First-principles data

- HgIn2Te2Se2 (P1): r2SCAN+rVV10 electron mass (at 14° from [1−11]) 0.094 m_e, electron mass (at 6° from a) 0.11 m_e, electron mass (at 22° from [111]) 0.16 m_e